Calculated properties

Rh(CH2CHCH2)(CO)* → Rh(CO)* + CH2CHCH2* on the (110) face of RhAl, Al/Rh-terminated, with 4.9 AlCl nm⁻² preadsorbed (surface cell area 1.01 nm²) was studied in harmonic transition-state theory on optB88-vdW//rev-vdW-DF2 (remark: the same calculation in rev-vdW-DF2 missed its lab check on clean surfaces' barriers; an adsorbed state may be short-lived), where its log10 of the forward rate constant in s⁻¹ at 200 °C equals 8.2, its log10 of the forward rate constant in s⁻¹ at 300 °C equals 9.1 and its log10 of the forward rate constant in s⁻¹ at 400 °C equals 9.7.
Within harmonic transition-state theory on optB88-vdW//rev-vdW-DF2, the reaction Ru(CO)4* → Ru(CO)3* + CO* on Ru(0001) precovered with 7.9 NH per nm² (1.02 nm² cell) (remark: the same calculation in rev-vdW-DF2 missed its lab check on clean surfaces' barriers; a ligand is bound by another atom than usual; the layer rearranges into a higher form than its reference, and a lower one may exist; may be too fast, as any rise to the separated fragments isn't counted) is found to have a log10 of the forward rate constant in s⁻¹ at 200 °C of 13.0, a log10 of the forward rate constant in s⁻¹ at 300 °C of 13.1 and a log10 of the forward rate constant in s⁻¹ at 400 °C of 13.1.
the reaction NiCp(NO)* → Ni(NO)* + (Cp)* on Ni-terminated δ-Ni2Si(100) (axes b < a < c) precovered with 7.6 H per nm² (surface cell area 1.05 nm²) was studied in harmonic transition-state theory on r2SCAN+rVV10//rev-vdW-DF2 (remark: the same calculation in rev-vdW-DF2 missed its lab check on clean surfaces' barriers; the layer rearranges into a higher form than its reference, and a lower one may exist; the barrier may be too high, as the path starts above the reactants' lowest state; may be too fast, as any rise to the separated fragments isn't counted), where its log10 of the forward rate constant in s⁻¹ at 200 °C equals -2.6, its log10 of the forward rate constant in s⁻¹ at 300 °C equals 0.1 and its log10 of the forward rate constant in s⁻¹ at 400 °C equals 2.0.
AlF2(ads) → AlF(ads) + F(ads) on Al-terminated NiAl(100) was studied in harmonic transition-state theory on rev-vdW-DF2 (remark: this method missed its lab check on barriers), where its log10 of the forward rate constant in s⁻¹ at 200 °C equals 8.7, its log10 of the forward rate constant in s⁻¹ at 300 °C equals 9.4, its log10 of the forward rate constant in s⁻¹ at 400 °C equals 10.0 and its 300 °C reverse rate constant per site at unit coverages, log10(k/s⁻¹) equals 5.9.
Within harmonic transition-state theory on optB88-vdW//rev-vdW-DF2, HI* dissociation into H* and I* on N(CH3)2-covered Mo(110) (N(CH3)2 coverage 4.5 nm⁻²) (surface cell area 1.12 nm²) (remark: the same calculation in rev-vdW-DF2 missed its lab check on clean surfaces' barriers; the layer rearranges into a higher form than its reference, and a lower one may exist; the saddle is mainly another motion than the bond's breaking) is found to have a log10 of the forward rate constant in s⁻¹ at 200 °C of 9.9, a log10 of the forward rate constant in s⁻¹ at 300 °C of 10.4, a log10 of the forward rate constant in s⁻¹ at 400 °C of 10.8 and a 300 °C reverse rate constant per site at unit coverages, log10(k/s⁻¹) of -8.8.
Within harmonic transition-state theory on r2SCAN+rVV10//rev-vdW-DF2, decomposition of adsorbed CCHCHCHC to adsorbed CHCHCHC and adsorbed atomic carbon on the Rh(100) surface (remark: the same calculation in rev-vdW-DF2 missed its lab check on barriers) is found to have a log10 of the forward rate constant in s⁻¹ at 200 °C of -1.1, a log10 of the forward rate constant in s⁻¹ at 300 °C of 1.4, a log10 of the forward rate constant in s⁻¹ at 400 °C of 3.2 and a 300 °C reverse rate constant per site at unit coverages, log10(k/s⁻¹) of -2.6.
Within harmonic transition-state theory on rev-vdW-DF2, the reaction Zr(CH3O)(MeCp)2(CH3)* → Zr(CH3O)(MeCp)2(CH2)* + H* on Al-terminated D023-ZrAl3(110) (remark: this method missed its lab check on barriers) is found to have a log10 of the forward rate constant in s⁻¹ at 200 °C of 7.1, a log10 of the forward rate constant in s⁻¹ at 300 °C of 8.0, a log10 of the forward rate constant in s⁻¹ at 400 °C of 8.7, a 300 °C reverse rate constant per site at unit coverages, log10(k/s⁻¹) of 1.6 and a log₁₀ of the surface reaction probability per collision from the gas phase at 300 °C of -1.2.
Within harmonic transition-state theory on r2SCAN+rVV10//rev-vdW-DF2, the reaction Al(iPr-amd)(C2H5)2* → Al(iPr-amd)(C2H5)* + C2H5* on Al/Cu-terminated θ-CuAl2(101) (iPr-amd: N,N'-diisopropylacetamidinate) (remark: the same calculation in rev-vdW-DF2 missed its lab check on barriers) is found to have a log10 of the forward rate constant in s⁻¹ at 200 °C of 10.6, a log10 of the forward rate constant in s⁻¹ at 300 °C of 10.9, a log10 of the forward rate constant in s⁻¹ at 400 °C of 11.2, a 300 °C reverse rate constant per site at unit coverages, log10(k/s⁻¹) of 1.9 and a log₁₀ of the surface reaction probability per collision from the gas phase at 300 °C of -0.2.
the reaction Ir(EtCp)(cod)* + O* → Ir(cyclo[C(CH2CH2)CHCHCHCH])(cod)* + OH* on Ir(100) (cod: 1,5-cyclooctadiene) was studied in harmonic transition-state theory on r2SCAN+rVV10//rev-vdW-DF2 (remark: the same calculation in rev-vdW-DF2 missed its lab check on barriers; a lower path, on which other bonds change too, may exist), where its log10 k_fwd (s⁻¹ per site, unit coverages) at 200 °C equals 5.0, its log10 k_fwd (s⁻¹ per site, unit coverages) at 300 °C equals 6.3 and its log10 k_fwd (s⁻¹ per site, unit coverages) at 400 °C equals 7.2.
SiHCl3(ads) → SiHCl2(ads) + Cl(ads) on Si-terminated NbSi2(10-12), CH3-precovered at 7.8 nm⁻² (surface cell area 1.53 nm²) was studied in harmonic transition-state theory on optB88-vdW//rev-vdW-DF2 (remark: the same calculation in rev-vdW-DF2 missed its lab check on clean surfaces' barriers; the surface itself rearranges; the barrier may be too high, as the path starts above the reactants' lowest state; the layer rearranges into a higher form than its reference, and a lower one may exist; may include a further rebuilding of the surface; the barrier may be too low, as DFT didn't follow the whole path), where its log10 of the forward rate constant in s⁻¹ at 200 °C equals -14.5, its log10 of the forward rate constant in s⁻¹ at 300 °C equals -9.7, its log10 of the forward rate constant in s⁻¹ at 400 °C equals -6.4 and its 300 °C reverse rate constant per site at unit coverages, log10(k/s⁻¹) equals -10.5.
CH3CH2CH2_ad → CH3CHCH2_ad + H_ad on the (010) facet of ScSi terminated by both Sc and Si (axis lengths c < a < b) was studied in harmonic transition-state theory on RPBE//rev-vdW-DF2, where its log10 of the forward rate constant in s⁻¹ at 200 °C equals 6.3, its log10 of the forward rate constant in s⁻¹ at 300 °C equals 7.6, its log10 of the forward rate constant in s⁻¹ at 400 °C equals 8.5 and its 300 °C reverse rate constant per site at unit coverages, log10(k/s⁻¹) equals 11.3.
surface Co(CO)4 splitting into Co(CO)3 and CO, all adsorbed, on Co/Si-terminated CoSi(100) precovered with 12.8 H per nm² (surface cell area 1.17 nm²) was studied in harmonic transition-state theory on rev-vdW-DF2 (remark: this method missed its lab check on clean surfaces' barriers; the layer rearranges into a higher form than its reference, and a lower one may exist; it may split as it lands; may be too fast, as any rise to the separated fragments isn't counted; further bonds break past the saddle), where its log10 of the forward rate constant in s⁻¹ at 200 °C equals 10.7, its log10 of the forward rate constant in s⁻¹ at 300 °C equals 11.2 and its log10 of the forward rate constant in s⁻¹ at 400 °C equals 11.6.
the step Ta(N(CH3)2)5(NH3)* -> Ta(N(CH3)2)5* + NH3* on the N-terminated ε-TaN(10-11) slab was studied in harmonic transition-state theory on r2SCAN+rVV10//rev-vdW-DF2 (remark: the same calculation in rev-vdW-DF2 missed its lab check on barriers), where its log10 of the forward rate constant in s⁻¹ at 200 °C equals 10.0, its log10 of the forward rate constant in s⁻¹ at 300 °C equals 10.1 and its log10 of the forward rate constant in s⁻¹ at 400 °C equals 10.3.
CH3* + SiI2* formation from SiI2CH3* on the (210) plane of HfSi with a terminating Si layer (unit cell edges b < c < a) was studied in harmonic transition-state theory on rev-vdW-DF2 (remark: this method missed its lab check on barriers; only an estimate, as no saddle converged), where its log10 of the forward rate constant in s⁻¹ at 200 °C equals -6.7, its log10 of the forward rate constant in s⁻¹ at 300 °C equals -3.2, its log10 of the forward rate constant in s⁻¹ at 400 °C equals -0.7 and its 300 °C reverse rate constant per site at unit coverages, log10(k/s⁻¹) equals 2.6.
Within harmonic transition-state theory on RPBE//rev-vdW-DF2, the reaction Hf(MeCp)(NH3)* → Hf(MeCp)(NH2)* + H* on Hf/N-terminated HfN(100) (remark: the barrier may be too low, as DFT didn't follow the whole path) is found to have a log10 of the forward rate constant in s⁻¹ at 200 °C of 8.8, a log10 of the forward rate constant in s⁻¹ at 300 °C of 9.3, a log10 of the forward rate constant in s⁻¹ at 400 °C of 9.7 and a 300 °C reverse rate constant per site at unit coverages, log10(k/s⁻¹) of -8.2.
Within harmonic transition-state theory on RPBE//rev-vdW-DF2, TiCl* → Ti* + Cl* on the Si,Ti-terminated (0001) face of Ti5Si3 is found to have a log10 of the forward rate constant in s⁻¹ at 200 °C of 7.0, a log10 of the forward rate constant in s⁻¹ at 300 °C of 8.0 and a log10 of the forward rate constant in s⁻¹ at 400 °C of 8.7.
Within harmonic transition-state theory on rev-vdW-DF2, the elementary step Al(CH3)2Cl* → Al(CH3)2* + Cl* on the Al termination of Al3Ti(110) at 8.6 nm⁻² Br precoverage (surface cell area 1.4 nm²) (remark: this method missed its lab check on clean surfaces' barriers; the surface itself rearranges; the layer rearranges into a lower form than its reference; the layer has a lower arrangement that the search missed; counts from the reactant's rearranged layer; the top may be too high, as its layer is in a higher form than the reactant's; may include a further rebuilding of the surface; may be too fast, as any rise to the separated fragments isn't counted) is found to have a log10 of the forward rate constant in s⁻¹ at 200 °C of -3.5, a log10 of the forward rate constant in s⁻¹ at 300 °C of -0.9 and a log10 of the forward rate constant in s⁻¹ at 400 °C of 0.9.
CHC* → C2* + H* on Al/Ru-terminated RuAl(110) was studied in harmonic transition-state theory on rev-vdW-DF2 (remark: this method missed its lab check on barriers), where its log10 of the forward rate constant in s⁻¹ at 200 °C equals 2.0, its log10 of the forward rate constant in s⁻¹ at 300 °C equals 4.0, its log10 of the forward rate constant in s⁻¹ at 400 °C equals 5.5 and its 300 °C reverse rate constant per site at unit coverages, log10(k/s⁻¹) equals 5.7.
the surface reaction PtF4_ads → PtF3_ads + F_ads on single-crystal Pt(111) was studied in harmonic transition-state theory on rev-vdW-DF2 (remark: this method missed its lab check on barriers), where its log10 of the forward rate constant in s⁻¹ at 200 °C equals 6.2, its log10 of the forward rate constant in s⁻¹ at 300 °C equals 7.3, its log10 of the forward rate constant in s⁻¹ at 400 °C equals 8.1 and its 300 °C reverse rate constant per site at unit coverages, log10(k/s⁻¹) equals 6.6.
NH2(ads) → NH(ads) + H(ads) on Al-terminated Ni2Al3(10-11) was studied in harmonic transition-state theory on RPBE//rev-vdW-DF2, where its log10 of the forward rate constant in s⁻¹ at 200 °C equals -3.2, its log10 of the forward rate constant in s⁻¹ at 300 °C equals -0.3, its log10 of the forward rate constant in s⁻¹ at 400 °C equals 1.7 and its 300 °C reverse rate constant per site at unit coverages, log10(k/s⁻¹) equals -0.8.
the fragmentation of adsorbed SiH3Cl into adsorbed SiH2Cl and one hydrogen adatom on the Si-terminated (111) face of C54 TiSi2 precovered with fluorine at an areal density of 15.4 atoms/nm² (surface cell area 1.36 nm²) was studied in harmonic transition-state theory on RPBE//rev-vdW-DF2 (remark: the surface itself rearranges; the layer rearranges into a lower form than its reference; the layer has a lower arrangement that the search missed; the barrier may be too high, as the path starts above the reactants' lowest state; counts from the reactant's rearranged layer; the top may be too high, as its layer is in a higher form than the reactant's; may include a further rebuilding of the surface), where its log10 of the forward rate constant in s⁻¹ at 200 °C equals -22.1, its log10 of the forward rate constant in s⁻¹ at 300 °C equals -16.4 and its log10 of the forward rate constant in s⁻¹ at 400 °C equals -12.4.
Within harmonic transition-state theory on optB88-vdW//rev-vdW-DF2, the reaction MoH2Cp2* → MoH2(Cp)* + (Cp)* on Si-terminated tetragonal MoSi2(112) precovered with 7.3 H per nm² (surface cell area 1.65 nm²) (remark: the same calculation in rev-vdW-DF2 missed its lab check on clean surfaces' barriers; the surface itself rearranges; the layer rearranges into a higher form than its reference, and a lower one may exist; DFT didn't follow the whole path; may be too fast, as any rise to the separated fragments isn't counted) is found to have a log10 of the forward rate constant in s⁻¹ at 200 °C of -11.3, a log10 of the forward rate constant in s⁻¹ at 300 °C of -7.2, a log10 of the forward rate constant in s⁻¹ at 400 °C of -4.3 and a log10 of the probability of reaction per impinging gas molecule at 300 °C, provided the layer does not block it of -12.4.
Within harmonic transition-state theory on optB88-vdW//rev-vdW-DF2, the reaction Si3H8* → SiH3SiH2SiH2* + H* on Si-terminated Mo3Si(110) precovered with 7.4 Br per nm² (1.35 nm² cell) (remark: the same calculation in rev-vdW-DF2 missed its lab check on clean surfaces' barriers; it may split as it lands; the layer rearranges into a higher form than its reference, and a lower one may exist; only an estimate, as no saddle converged) is found to have a log10 of the forward rate constant in s⁻¹ at 200 °C of -3.2, a log10 of the forward rate constant in s⁻¹ at 300 °C of -0.7 and a log10 of the forward rate constant in s⁻¹ at 400 °C of 1.0.
the reaction SiF2CH3* → SiFCH3* + F* on Si-terminated ZrSi2(021) (axes c < a < b) was studied in harmonic transition-state theory on r2SCAN+rVV10//rev-vdW-DF2 (remark: the same calculation in rev-vdW-DF2 missed its lab check on barriers), where its log10 of the forward rate constant in s⁻¹ at 200 °C equals -0.1, its log10 of the forward rate constant in s⁻¹ at 300 °C equals 2.0, its log10 of the forward rate constant in s⁻¹ at 400 °C equals 3.6 and its 300 °C reverse rate constant per site at unit coverages, log10(k/s⁻¹) equals 2.4.
Within harmonic transition-state theory on rev-vdW-DF2, Si3H8(ads) → SiH3SiH2(ads) + SiH3(ads) on iPr-dad-precovered Ni/Si-terminated NiSi(111) (0.6 iPr-dad per nm²) (1.54 nm² cell, iPr-dad: 1,4-diisopropyl-1,4-diazabutadiene) (remark: this method missed its lab check on clean surfaces' barriers; an adsorbed state may be short-lived; a lower path, on which other bonds change too, may exist) is found to have a log10 of the forward rate constant in s⁻¹ at 200 °C of 6.4, a log10 of the forward rate constant in s⁻¹ at 300 °C of 7.1 and a log10 of the forward rate constant in s⁻¹ at 400 °C of 7.6.
Within harmonic transition-state theory on rev-vdW-DF2, the reaction Al(N(CH3)2)2(acac)* → Al(N(CH3)2)2* + acac* on Al/Cu-terminated η2-CuAl(001) (axes b < c < a) (acac: acetylacetonate) (remark: this method missed its lab check on barriers; no saddle, and the path may rise further) is found to have a log10 of the forward rate constant in s⁻¹ at 200 °C of -0.3, a log10 of the forward rate constant in s⁻¹ at 300 °C of 2.2, a log10 of the forward rate constant in s⁻¹ at 400 °C of 3.9, a 300 °C reverse rate constant per site at unit coverages, log10(k/s⁻¹) of 2.6 and a log₁₀ of the surface reaction probability per collision from the gas phase at 300 °C of 0.0.
CH3C(CH2)NCCH3* → CH3CNC(CH2)CH2* + H* on Co/Si-terminated CoSi2(110) was studied in harmonic transition-state theory on RPBE//rev-vdW-DF2 (remark: the surface itself rearranges), where its log10 of the forward rate constant in s⁻¹ at 200 °C equals 5.9, its log10 of the forward rate constant in s⁻¹ at 300 °C equals 7.2, its log10 of the forward rate constant in s⁻¹ at 400 °C equals 8.1 and its 300 °C reverse rate constant per site at unit coverages, log10(k/s⁻¹) equals 9.5.
Within harmonic transition-state theory on rev-vdW-DF2, Si3H8(ads) → SiH3SiH2SiH2(ads) + H(ads) on WSi2(112) (tetragonal, Si termination, O precoverage 12.9 nm⁻²) (surface cell area 1.24 nm²) (remark: this method missed its lab check on clean surfaces' barriers; the surface itself rearranges; it may split as it lands; may include a further rebuilding of the surface) is found to have a log10 of the forward rate constant in s⁻¹ at 200 °C of 0.0, a log10 of the forward rate constant in s⁻¹ at 300 °C of 2.2 and a log10 of the forward rate constant in s⁻¹ at 400 °C of 3.8.
MoOCl4* + SiI3* → MoOCl3* + SiClI3* on Mo5Si3(110) (Si termination) was studied in harmonic transition-state theory on RPBE//rev-vdW-DF2 (remark: a much lower path may exist; the path's real top is probably higher; only an estimate, as no saddle converged), where its log10 k_fwd (s⁻¹ per site, unit coverages) at 200 °C equals -4.1, its log10 k_fwd (s⁻¹ per site, unit coverages) at 300 °C equals -0.9 and its log10 k_fwd (s⁻¹ per site, unit coverages) at 400 °C equals 1.3.
the reaction Al(Me-amd)* → Al* + Me-amd* on Cu(111) (Me-amd: N,N'-dimethylacetamidinate) was studied in harmonic transition-state theory on r2SCAN+rVV10//rev-vdW-DF2 (remark: the same calculation in rev-vdW-DF2 missed its lab check on barriers; DFT didn't follow the whole path), where its log10 of the forward rate constant in s⁻¹ at 200 °C equals -4.4, its log10 of the forward rate constant in s⁻¹ at 300 °C equals -1.7, its log10 of the forward rate constant in s⁻¹ at 400 °C equals 0.2 and its 300 °C reverse rate constant per site at unit coverages, log10(k/s⁻¹) equals 11.4.
Within harmonic transition-state theory on r2SCAN+rVV10//rev-vdW-DF2, AlI3* → AlI2* + I* on Cl-precovered Al/Ir-terminated IrAl(110) (7.8 Cl/nm²) (surface cell area 1.02 nm²) (remark: the same calculation in rev-vdW-DF2 missed its lab check on clean surfaces' barriers; the layer rearranges into a higher form than its reference, and a lower one may exist; the barrier may be too high, as the path starts above the reactants' lowest state; the saddle is mainly another motion than the bond's breaking; may be too fast, as any rise to the separated fragments isn't counted) is found to have a log10 of the forward rate constant in s⁻¹ at 200 °C of 8.0, a log10 of the forward rate constant in s⁻¹ at 300 °C of 8.8 and a log10 of the forward rate constant in s⁻¹ at 400 °C of 9.3.
Within harmonic transition-state theory on RPBE//rev-vdW-DF2, the surface reaction SiH3N(CH3)2* → SiH2N(CH3)2* + H* on CsCl-type RuSi (110), Ru/Si-terminated, carrying 14.4 Si per nm² beforehand (surface cell area 0.97 nm²) (remark: the surface itself rearranges; may be too fast, as any rise to the separated fragments isn't counted; the reactant is unbound in this method, so this means little) is found to have a log10 of the forward rate constant in s⁻¹ at 200 °C of 6.1, a log10 of the forward rate constant in s⁻¹ at 300 °C of 7.3 and a log10 of the forward rate constant in s⁻¹ at 400 °C of 8.1.